Computed values

orthorhombic MoRu6Al5 (space group Immm, #71)
functional: DFT-r2SCAN
minimum Drude plasma frequency over polarization directions: 2.92 eV

hexagonal WCo3 (space group P-6m2, #187)
functional: DFT-r2SCAN
remark: has imaginary modes; without LO-TO splitting
highest Γ-point phonon frequency: 235 cm⁻¹

χ-Fe5C2
functional: r2SCAN + SOC
m_orb(C) for M ∥ b: -0.002 μ_B
μ_orb of C (spins ∥ [−0.09 0 1]): -0.002 μ_B

monoclinic Sr2B2O5 (space group P21/c, #14), hole carriers
functional: r2SCAN + SOC
remark: The holes are so heavy that they may hop rather than move in bands, which the calculation assumes
maximum S²σ/τ at 900 K: 9.8 ×10¹⁰ W/(m K² s)

double perovskite Ba2ScSbO6, W-for-Sb substitution (W_Sb)
functional: r2SCAN with HSE06 band edges
zero-phonon line (ZPL) for hole capture at q = 0: 3.95 eV
Franck-Condon shift d_FC for capture of a hole by a center of charge 0: 1.00 eV
mean phonon energy E_ph for capture of a hole by the 0 charge state: 85 meV
luminescence band maximum for radiative capture of a hole by the defect with charge 0: 2.94 eV
PL band width W(300 K) for hole capture by the 0 state: 0.71 eV

triclinic C16H11N3PtS4 (space group P-1, #2)
functional: r2SCAN+rVV10
mean Bader charge on hydrogen atoms: 0.08 e

cubic TaIr3 (100)/monoclinic B4C (010)
functional: r2SCAN+rVV10
interface dipole barrier: 0.23 eV

trigonal Te (10-10)/trigonal GeO2 (10-11) heterostructure
functional: r2SCAN+rVV10 with HSE06 band edges
remark: this method missed its lab check
valence band lineup (Te measured from GeO2): 4.73 eV
conduction band lineup (Te measured from GeO2): -0.35 eV